First-principles data

Crystal & Space group & Case & Theory & Isotropic ¹³C hyperfine coupling a [MHz] & Axial ¹³C hyperfine coupling b (A∥ = a + 2b) [MHz] & Net spin on the atom (in its Voronoi cell) [electrons] & Net s spin on the atom (in its PAW sphere) [electrons] & Net p spin on the atom (in its PAW sphere) [electrons] \\
\hline
4H-carborundum & P63mc & complex formed by a B atom occupying a C lattice site and a Sc atom occupying a Si lattice site, 4H polytype, charge -1, spin 1/2, on the hexagonal site of C and the quasi-cubic site of Si, about Cs symmetry, nucleus: C with 4 Si at 1.86 to 1.90 Å, 2.82 Å from the atom with the most spin, mean of 2 alike & HSE06 & 25.4 & 4.35 & 0.044 & 0.004 & 0.022 \\